Relaxed structures from a DFT study of O2 adsorbed on bare Re(0001)

They can include metastable forms and reference structures, such as a clean host or a free molecule. Learned potentials proposed many of the starting structures, and made any amorphous part.

A slab (O2Re64), relaxed in r2SCAN+rVV10 with the first 32 atoms held:
66
Lattice="11.0061 0 0 -5.503 9.5315 0 0 0 24" pbc="T T F"
Re 0 1.589 5
Re 2.752 1.589 5
Re 5.503 1.589 5
Re 8.255 1.589 5
Re -1.376 3.971 5
Re 1.376 3.971 5
Re 4.127 3.971 5
Re 6.879 3.971 5
Re -2.752 6.354 5
Re 0 6.354 5
Re 2.752 6.354 5
Re 5.503 6.354 5
Re -4.127 8.737 5
Re -1.376 8.737 5
Re 1.376 8.737 5
Re 4.127 8.737 5
Re 1.376 0.794 7.226
Re 4.127 0.794 7.226
Re 6.879 0.794 7.226
Re 9.63 0.794 7.226
Re 0 3.177 7.226
Re 2.752 3.177 7.226
Re 5.503 3.177 7.226
Re 8.255 3.177 7.226
Re -1.376 5.56 7.226
Re 1.376 5.56 7.226
Re 4.127 5.56 7.226
Re 6.879 5.56 7.226
Re -2.752 7.943 7.226
Re 0 7.943 7.226
Re 2.752 7.943 7.226
Re 5.503 7.943 7.226
Re 2.724 1.576 9.524
Re 5.496 1.583 9.489
Re 8.252 1.59 9.549
Re -1.379 3.973 9.549
Re 1.368 3.985 9.469
Re 4.124 3.971 9.51
Re 6.878 3.972 9.501
Re -2.751 6.363 9.49
Re -0.004 6.359 9.506
Re 2.753 6.354 9.524
Re 5.502 6.357 9.51
Re -1.37 8.734 9.511
Re 1.369 8.738 9.506
Re 4.111 8.737 9.469
Re -4.13 8.768 9.524
Re 0.023 1.575 9.58
Re 4.117 0.802 11.591
Re 6.85 0.778 11.577
Re 2.726 3.158 11.567
Re 5.504 3.159 11.591
Re 1.369 5.538 11.587
Re -1.376 5.593 11.577
Re 4.135 5.556 11.612
Re 6.895 5.568 11.591
Re -2.763 7.947 11.591
Re 0.003 7.941 11.593
Re 2.767 7.96 11.587
Re 5.507 7.974 11.567
Re 9.625 0.765 11.689
Re 0.023 3.196 11.689
Re 8.236 3.188 11.721
Re 1.429 0.764 12.221
O -1.346 2.366 12.923
O 1.426 0.765 13.912

A slab (O2Re64), relaxed in r2SCAN+rVV10 with the first 32 atoms held:
66
Lattice="11.0061 0 0 -5.503 9.5315 0 0 0 24" pbc="T T F"
Re 0 1.589 5
Re 2.752 1.589 5
Re 5.503 1.589 5
Re 8.255 1.589 5
Re -1.376 3.971 5
Re 1.376 3.971 5
Re 4.127 3.971 5
Re 6.879 3.971 5
Re -2.752 6.354 5
Re 0 6.354 5
Re 2.752 6.354 5
Re 5.503 6.354 5
Re -4.127 8.737 5
Re -1.376 8.737 5
Re 1.376 8.737 5
Re 4.127 8.737 5
Re 1.376 0.794 7.226
Re 4.127 0.794 7.226
Re 6.879 0.794 7.226
Re 9.63 0.794 7.226
Re 0 3.177 7.226
Re 2.752 3.177 7.226
Re 5.503 3.177 7.226
Re 8.255 3.177 7.226
Re -1.376 5.56 7.226
Re 1.376 5.56 7.226
Re 4.127 5.56 7.226
Re 6.879 5.56 7.226
Re -2.752 7.943 7.226
Re 0 7.943 7.226
Re 2.752 7.943 7.226
Re 5.503 7.943 7.226
Re -0.003 1.588 9.507
Re 2.755 1.586 9.501
Re 5.495 1.587 9.509
Re 8.255 1.592 9.508
Re -1.378 3.974 9.507
Re 1.377 3.973 9.511
Re 6.877 3.977 9.506
Re -2.751 6.359 9.515
Re -0.002 6.36 9.505
Re 5.508 6.361 9.488
Re -4.127 8.739 9.515
Re -1.378 8.739 9.52
Re 1.369 8.733 9.506
Re 4.13 8.738 9.502
Re 4.124 3.974 9.56
Re 2.751 6.355 9.559
Re 1.368 0.805 11.606
Re 4.137 0.756 11.596
Re 6.879 0.793 11.587
Re 9.637 0.788 11.598
Re 2.703 3.112 11.644
Re 5.553 3.144 11.642
Re -0.008 3.171 11.589
Re 8.252 3.179 11.597
Re -1.369 5.548 11.602
Re 1.299 5.546 11.642
Re 6.913 5.581 11.584
Re -2.764 7.938 11.627
Re -0.026 7.967 11.598
Re 2.747 7.997 11.639
Re 5.539 7.957 11.583
Re 4.202 5.596 11.685
O 4.112 3.916 12.819
O 2.699 6.371 12.818

A slab (O2Re64), relaxed in rev-vdW-DF2 with the first 32 atoms held:
66
Lattice="11.06 0 0 -5.53 9.5782 0 0 0 24.1176" pbc="T T F"
Re 0 1.597 5.024
Re 2.765 1.597 5.024
Re 5.53 1.597 5.024
Re 8.295 1.597 5.024
Re -1.383 3.99 5.024
Re 1.383 3.99 5.024
Re 4.147 3.99 5.024
Re 6.913 3.99 5.024
Re -2.766 6.385 5.024
Re 0 6.385 5.024
Re 2.766 6.385 5.024
Re 5.53 6.385 5.024
Re -4.147 8.78 5.024
Re -1.383 8.78 5.024
Re 1.383 8.78 5.024
Re 4.147 8.78 5.024
Re 1.383 0.798 7.261
Re 4.147 0.798 7.261
Re 6.913 0.798 7.261
Re 9.677 0.798 7.261
Re 0 3.193 7.261
Re 2.765 3.193 7.261
Re 5.53 3.193 7.261
Re 8.295 3.193 7.261
Re -1.383 5.587 7.261
Re 1.383 5.587 7.261
Re 4.147 5.587 7.261
Re 6.913 5.587 7.261
Re -2.766 7.982 7.261
Re 0 7.982 7.261
Re 2.765 7.982 7.261
Re 5.53 7.982 7.261
Re 1.382 4.006 9.546
Re -1.374 8.775 9.546
Re 4.135 8.773 9.546
Re 0.019 1.585 9.581
Re 2.743 1.586 9.582
Re 5.528 1.594 9.554
Re 8.293 1.592 9.554
Re -1.379 3.994 9.554
Re 4.144 3.994 9.554
Re 6.912 3.991 9.57
Re -2.765 6.388 9.554
Re -0.002 6.385 9.563
Re 2.765 6.386 9.564
Re 5.526 6.386 9.554
Re -4.15 8.804 9.582
Re 1.382 8.782 9.563
Re 4.154 0.799 11.641
Re 9.673 0.8 11.639
Re -0.004 3.196 11.639
Re 2.779 3.193 11.638
Re -2.763 7.976 11.641
Re -0.006 7.985 11.65
Re 5.537 7.97 11.638
Re 6.914 0.798 11.662
Re 5.527 3.187 11.665
Re 8.304 3.187 11.66
Re -1.382 5.586 11.662
Re 1.385 5.575 11.656
Re 4.148 5.587 11.669
Re 6.916 5.592 11.665
Re 2.777 7.985 11.656
Re 1.382 0.798 12.084
O 1.377 0.801 13.889
O 1.367 0.806 15.16

A slab (O2Re64), relaxed in vdW-DF2 with the first 32 atoms held:
66
Lattice="11.3362 0 0 -5.6681 9.8175 0 0 0 24.72" pbc="T T F"
Re 0 1.637 5.15
Re 2.835 1.637 5.15
Re 5.668 1.637 5.15
Re 8.503 1.637 5.15
Re -1.417 4.09 5.15
Re 1.417 4.09 5.15
Re 4.251 4.09 5.15
Re 7.085 4.09 5.15
Re -2.835 6.545 5.15
Re 0 6.545 5.15
Re 2.835 6.545 5.15
Re 5.668 6.545 5.15
Re -4.251 8.999 5.15
Re -1.417 8.999 5.15
Re 1.417 8.999 5.15
Re 4.251 8.999 5.15
Re 1.417 0.818 7.443
Re 4.251 0.818 7.443
Re 7.085 0.818 7.443
Re 9.919 0.818 7.443
Re 0 3.272 7.443
Re 2.835 3.272 7.443
Re 5.668 3.272 7.443
Re 8.503 3.272 7.443
Re -1.417 5.727 7.443
Re 1.417 5.727 7.443
Re 4.251 5.727 7.443
Re 7.085 5.727 7.443
Re -2.835 8.181 7.443
Re 0 8.181 7.443
Re 2.835 8.181 7.443
Re 5.668 8.181 7.443
Re 0.023 1.623 9.829
Re 2.808 1.624 9.829
Re 5.666 1.634 9.797
Re 8.5 1.631 9.796
Re -1.414 4.095 9.796
Re 1.417 4.108 9.788
Re 4.248 4.094 9.797
Re 7.085 4.091 9.815
Re -2.833 6.548 9.797
Re -0.002 6.545 9.807
Re 2.833 6.545 9.809
Re 5.663 6.546 9.797
Re -4.254 9.027 9.829
Re -1.407 8.993 9.788
Re 1.416 9.001 9.807
Re 4.236 8.991 9.788
Re 4.256 0.82 11.931
Re 9.915 0.821 11.929
Re -0.005 3.275 11.929
Re 2.849 3.272 11.928
Re 1.419 5.713 11.947
Re -2.834 8.176 11.931
Re -0.007 8.185 11.941
Re 2.847 8.186 11.947
Re 5.676 8.169 11.928
Re 7.086 0.818 11.952
Re 5.665 3.267 11.956
Re 8.512 3.267 11.952
Re -1.417 5.726 11.952
Re 4.25 5.727 11.961
Re 7.088 5.733 11.956
Re 1.416 0.819 12.431
O 1.412 0.821 14.263
O 1.402 0.825 15.571

A slab (O2Re64), relaxed in RPBE with the first 32 atoms held:
66
Lattice="11.1348 0 0 -5.5674 9.643 0 0 0 24.2808" pbc="T T F"
Re 0 1.608 5.059
Re 2.784 1.608 5.059
Re 5.567 1.608 5.059
Re 8.352 1.608 5.059
Re -1.392 4.018 5.059
Re 1.392 4.018 5.059
Re 4.175 4.018 5.059
Re 6.96 4.018 5.059
Re -2.784 6.428 5.059
Re 0 6.428 5.059
Re 2.784 6.428 5.059
Re 5.567 6.428 5.059
Re -4.175 8.839 5.059
Re -1.392 8.839 5.059
Re 1.392 8.839 5.059
Re 4.175 8.839 5.059
Re 1.392 0.803 7.311
Re 4.175 0.803 7.311
Re 6.96 0.803 7.311
Re 9.743 0.803 7.311
Re 0 3.214 7.311
Re 2.784 3.214 7.311
Re 5.567 3.214 7.311
Re 8.352 3.214 7.311
Re -1.392 5.625 7.311
Re 1.392 5.625 7.311
Re 4.175 5.625 7.311
Re 6.96 5.625 7.311
Re -2.784 8.036 7.311
Re 0 8.036 7.311
Re 2.784 8.036 7.311
Re 5.567 8.036 7.311
Re 5.565 1.605 9.619
Re 8.35 1.602 9.618
Re -1.388 4.021 9.618
Re 1.392 4.033 9.611
Re 4.172 4.021 9.62
Re 6.959 4.018 9.636
Re -2.783 6.432 9.619
Re -0.002 6.428 9.628
Re 2.784 6.429 9.629
Re 5.563 6.43 9.619
Re -1.384 8.835 9.612
Re 1.391 8.841 9.629
Re 4.163 8.832 9.612
Re 0.02 1.596 9.65
Re 2.762 1.597 9.65
Re -4.178 8.864 9.65
Re 4.181 0.805 11.718
Re 6.96 0.803 11.736
Re 9.738 0.805 11.716
Re -0.004 3.217 11.716
Re 2.797 3.215 11.714
Re 5.564 3.209 11.739
Re 8.36 3.209 11.735
Re -1.391 5.625 11.736
Re 1.394 5.613 11.73
Re 4.175 5.625 11.743
Re 6.962 5.63 11.739
Re -2.782 8.03 11.718
Re -0.006 8.039 11.725
Re 2.795 8.04 11.73
Re 5.574 8.024 11.714
Re 1.392 0.804 12.192
O 1.387 0.806 14.004
O 1.378 0.81 15.283

A slab (O2Re64), relaxed in rev-vdW-DF2 with the first 32 atoms held:
66
Lattice="11.06 0 0 -5.53 9.5782 0 0 0 24.1176" pbc="T T F"
Re 0 1.597 5.024
Re 2.765 1.597 5.024
Re 5.53 1.597 5.024
Re 8.295 1.597 5.024
Re -1.383 3.99 5.024
Re 1.383 3.99 5.024
Re 4.147 3.99 5.024
Re 6.913 3.99 5.024
Re -2.766 6.385 5.024
Re 0 6.385 5.024
Re 2.766 6.385 5.024
Re 5.53 6.385 5.024
Re -4.147 8.78 5.024
Re -1.383 8.78 5.024
Re 1.383 8.78 5.024
Re 4.147 8.78 5.024
Re 1.383 0.798 7.261
Re 4.147 0.798 7.261
Re 6.913 0.798 7.261
Re 9.677 0.798 7.261
Re 0 3.193 7.261
Re 2.765 3.193 7.261
Re 5.53 3.193 7.261
Re 8.295 3.193 7.261
Re -1.383 5.587 7.261
Re 1.383 5.587 7.261
Re 4.147 5.587 7.261
Re 6.913 5.587 7.261
Re -2.766 7.982 7.261
Re 0 7.982 7.261
Re 2.765 7.982 7.261
Re 5.53 7.982 7.261
Re -0.002 1.595 9.549
Re 2.768 1.593 9.546
Re 8.296 1.599 9.549
Re 6.91 3.996 9.549
Re -0.002 6.391 9.549
Re 5.535 6.392 9.534
Re 1.376 8.775 9.549
Re 4.15 8.781 9.545
Re 5.522 1.595 9.552
Re -1.384 3.992 9.55
Re 1.383 3.992 9.554
Re 4.144 3.993 9.603
Re -2.764 6.389 9.558
Re 2.764 6.386 9.601
Re -4.147 8.782 9.558
Re -1.385 8.781 9.563
Re 6.914 0.796 11.64
Re -0.006 3.188 11.644
Re 8.292 3.195 11.65
Re 6.946 5.609 11.64
Re 5.566 7.995 11.639
Re 1.375 0.809 11.661
Re 4.158 0.759 11.653
Re 9.683 0.792 11.651
Re 2.716 3.127 11.698
Re 5.583 3.157 11.694
Re -1.374 5.576 11.657
Re 1.305 5.573 11.697
Re 4.221 5.621 11.738
Re -2.777 7.977 11.681
Re -0.027 8.006 11.654
Re 2.76 8.037 11.692
O 4.138 3.931 12.881
O 2.713 6.406 12.88

A slab (O2Re64), relaxed in vdW-DF2 with the first 32 atoms held:
66
Lattice="11.3362 0 0 -5.6681 9.8175 0 0 0 24.72" pbc="T T F"
Re 0 1.637 5.15
Re 2.835 1.637 5.15
Re 5.668 1.637 5.15
Re 8.503 1.637 5.15
Re -1.417 4.09 5.15
Re 1.417 4.09 5.15
Re 4.251 4.09 5.15
Re 7.085 4.09 5.15
Re -2.835 6.545 5.15
Re 0 6.545 5.15
Re 2.835 6.545 5.15
Re 5.668 6.545 5.15
Re -4.251 8.999 5.15
Re -1.417 8.999 5.15
Re 1.417 8.999 5.15
Re 4.251 8.999 5.15
Re 1.417 0.818 7.443
Re 4.251 0.818 7.443
Re 7.085 0.818 7.443
Re 9.919 0.818 7.443
Re 0 3.272 7.443
Re 2.835 3.272 7.443
Re 5.668 3.272 7.443
Re 8.503 3.272 7.443
Re -1.417 5.727 7.443
Re 1.417 5.727 7.443
Re 4.251 5.727 7.443
Re 7.085 5.727 7.443
Re -2.835 8.181 7.443
Re 0 8.181 7.443
Re 2.835 8.181 7.443
Re 5.668 8.181 7.443
Re -0.004 1.636 9.791
Re 2.836 1.635 9.789
Re 5.66 1.636 9.796
Re 8.504 1.64 9.792
Re -1.42 4.092 9.793
Re 1.417 4.092 9.805
Re 7.083 4.095 9.792
Re -2.833 6.549 9.8
Re -0.001 6.549 9.792
Re 5.671 6.551 9.777
Re -4.251 9.001 9.801
Re -1.42 9.001 9.805
Re 1.411 8.994 9.793
Re 4.252 9.001 9.789
Re 4.248 4.096 9.855
Re 2.836 6.545 9.853
Re 4.264 0.771 11.943
Re 7.087 0.816 11.931
Re 9.923 0.81 11.943
Re -0.008 3.267 11.935
Re 8.496 3.274 11.942
Re -1.408 5.711 11.949
Re 7.124 5.752 11.931
Re -0.034 8.212 11.944
Re 5.709 8.197 11.93
Re 1.406 0.833 11.952
Re 2.774 3.191 11.997
Re 5.73 3.231 11.989
Re 1.321 5.712 11.996
Re 4.342 5.771 12.038
Re -2.852 8.175 11.973
Re 2.828 8.247 11.987
O 4.24 4.023 13.181
O 2.775 6.568 13.18

A slab (O2Re64), relaxed in RPBE with the first 32 atoms held:
66
Lattice="11.1348 0 0 -5.5674 9.643 0 0 0 24.2808" pbc="T T F"
Re 0 1.608 5.059
Re 2.784 1.608 5.059
Re 5.567 1.608 5.059
Re 8.352 1.608 5.059
Re -1.392 4.018 5.059
Re 1.392 4.018 5.059
Re 4.175 4.018 5.059
Re 6.96 4.018 5.059
Re -2.784 6.428 5.059
Re 0 6.428 5.059
Re 2.784 6.428 5.059
Re 5.567 6.428 5.059
Re -4.175 8.839 5.059
Re -1.392 8.839 5.059
Re 1.392 8.839 5.059
Re 4.175 8.839 5.059
Re 1.392 0.803 7.311
Re 4.175 0.803 7.311
Re 6.96 0.803 7.311
Re 9.743 0.803 7.311
Re 0 3.214 7.311
Re 2.784 3.214 7.311
Re 5.567 3.214 7.311
Re 8.352 3.214 7.311
Re -1.392 5.625 7.311
Re 1.392 5.625 7.311
Re 4.175 5.625 7.311
Re 6.96 5.625 7.311
Re -2.784 8.036 7.311
Re 0 8.036 7.311
Re 2.784 8.036 7.311
Re 5.567 8.036 7.311
Re -0.003 1.607 9.615
Re 2.787 1.605 9.612
Re 5.559 1.606 9.617
Re 8.352 1.61 9.615
Re -1.393 4.019 9.616
Re 1.394 4.02 9.622
Re 6.957 4.023 9.614
Re -2.783 6.432 9.623
Re -0.001 6.434 9.615
Re 5.571 6.434 9.601
Re -4.175 8.841 9.623
Re -1.394 8.841 9.628
Re 1.385 8.834 9.615
Re 4.178 8.84 9.61
Re 4.172 4.021 9.671
Re 2.783 6.429 9.669
Re 1.384 0.816 11.736
Re 4.186 0.763 11.727
Re 6.96 0.802 11.716
Re 9.748 0.796 11.726
Re -0.005 3.21 11.719
Re 8.347 3.216 11.725
Re -1.384 5.612 11.732
Re 6.992 5.646 11.715
Re 5.603 8.049 11.714
Re -0.028 8.061 11.729
Re 2.737 3.147 11.777
Re 5.617 3.181 11.773
Re 1.314 5.614 11.776
Re 4.247 5.659 11.821
Re -2.797 8.03 11.755
Re 2.779 8.089 11.771
O 4.166 3.955 12.977
O 2.727 6.453 12.977
